Formula  Space group  Case  Theory  Remark  Result
tetragonal La2Rh4IrAs3  P-4m2, #115  -  MACE-MPA-0 (machine-learned potential)  -  lowest optical phonon at the zone centre (negative if imaginary) -35.48 cm⁻¹
tetragonal Cu3In2Sb  P4/mmm, #123  -  DFT-LDA  -  density of states within about 0.2 eV of the Fermi level 0.336 states/eV per atom
rhombohedral Cd2CrAl3O8  R-3m, #166  +1.12% shear strain between [11-20] and [0001]  r2SCAN meta-GGA  -  largest spin moment on one atom 2.902 μB; energy relative to the unstrained cell 0.250 meV/atom; shear stress 0.676 GPa
triclinic C8H28F6N2O4V2  P-1, #2  at 1 GPa  r2SCAN+D3(BJ)  -  largest spin moment on one atom 0.792 μB
trigonal TiRuBr6  P-31m, #162  +1% biaxial strain in the (0001) plane  r2SCAN+rVV10  -  strain normal to the (0001) plane -0.206 %
rhombohedral Ba6Re2N6O  R-3, #148  +0.8% biaxial strain in the (0001) plane  GGA-PBEsol  doubtful  density of states within about 0.4 eV of the Fermi level 0.499 states/eV per atom
AgAuS2  C2/m  +1.5% biaxial strain in the (010) plane  rev-vdW-DF2  -  density of states within about 0.2 eV of the Fermi level 0.112 states/eV per atom; energy relative to the unstrained cell 1.597 meV/atom; mean in-plane stress, positive in tension 0.909 GPa
rhombohedral Al7PAs2Sb4  R3m, #160  at 6 GPa  HSE06 hybrid DFT  -  volume 24.1 Å³ per atom
PbSiP2  I-42d  -  HSE06 hybrid DFT  -  volume 22.4 Å³ per atom
ilmenite-type zinc metatitanate  R-3, #148  +0.5% uniaxial strain along [0001]  r2SCAN meta-GGA  -  volume 10.4 Å³ per atom
tetragonal NbCo3Al2  P4/mmm, #123  -  MACE-MPA-0 (machine-learned potential)  -  shear modulus (Hill average) 93.06 GPa; Young's modulus (Hill average) 239.8 GPa; elastic constant C11 290.4 GPa; elastic constant C12 120.0 GPa; elastic constant C13 144.6 GPa; elastic constant C33 303.4 GPa
Sn6SiGe3  Imm2  at 2 GPa  HSE06 hybrid DFT  -  density of states within about 0.2 eV of the Fermi level 0.029 states/eV per atom
rhombohedral CuCr2SnO6  R3, #146  -  SevenNet-0 (machine-learned potential)  without LO-TO splitting  highest zone-center phonon frequency 563 cm⁻¹
orthorhombic MoRh  Amm2, #38  -  GGA-PBEsol  -  density of states within about 0.4 eV of the Fermi level 0.898 states/eV per atom
hexagonal URhSn  P-62m, #189  -  r2SCAN meta-GGA  -  net magnetic moment 0.78 μB per atom
monoclinic C6H3F3  C2/c, #15  at 4.5 GPa  r2SCAN+D4  doubtful  hole mass (harmonic mean over directions) 3.822 m_e
monoclinic CrPTe3  C2/m, #12  -  rev-vdW-DF2  -  net magnetic moment 0.55 μB per atom
tetragonal RbNa2MnO4  I-4, #82  -  PET-OMat-S (machine-learned potential)  -  lowest optical phonon at the zone centre (negative if imaginary) 70.61 cm⁻¹
tetragonal YRh2GaSn  P4/nmm, #129  -  GGA-PBEsol  -  bulk modulus 134 GPa
monoclinic Y3Ga2PbGe  Cm, #8  -  r2SCAN meta-GGA  -  mean distance from the Pb site to its 9 nearest neighbours 3.176 Å
tetragonal CoRh6Pt  P4/mmm, #123  -  PBEsol+DMFT  -  largest lasting moment of a d shell in the paramagnet 1.032 μB; largest instantaneous moment of a d shell 1.778 μB; mass enhancement of the quasiparticles 1.546
tetragonal FrK2NbO4  I-42m, #121  -  SCAN+rVV10  -  calculated smallest direct gap 4.039 eV
GdSn3  P4/mmm  -1.5% uniaxial strain along [110]  GGA-PBEsol  -  mean transverse strain 0.515 %
Au5Bi  P2/m  -  HSE06 hybrid DFT  doubtful: it relaxed to a cell whose proportions differ from the given one's by over 8%  lowest optical phonon at the zone centre (negative if imaginary) 33.03 cm⁻¹
rhombohedral Hf3Zr2C4N  R3m, #160  on the lattice of Hf3V2C4N  r2SCAN meta-GGA  -  calculated band gap 0.00 eV
W2IrCo2Si4  P3m1  -  GGA-PBEsol  without LO-TO splitting  highest zone-center phonon frequency 368 cm⁻¹
Ca6SO2Cl6  P-31m  -  r2SCAN+D3(BJ)  -  bulk modulus 29 GPa
rhombohedral In2Ga4AlSb7  R3m, #160  +3% biaxial strain in the (11-20) plane  GGA-PBEsol  -  calculated band gap 0.00 eV
cubic Tl2LiAlH6  Fm-3m, #225  -  SevenNet-l3i5 (machine-learned potential)  -  volume 12.5 Å³ per atom
orthorhombic Mg3Sb2O8  Cmce, #64  -  GGA-PBEsol  -  formation energy -2.03 eV per atom
orthorhombic Co2Au5Si  Pbam, #55  -  r2SCAN meta-GGA  -  density of states within about 0.4 eV of the Fermi level 0.484 states/eV per atom; spin polarisation near the Fermi level -40.49 %; largest spin moment on one atom 1.554 μB
Mn2B  Fddd  +1.5% biaxial strain in the (100) plane  MACE-MPA-0 (machine-learned potential)  -  energy relative to the unstrained cell 5.524 meV/atom; mean in-plane stress, positive in tension 6.469 GPa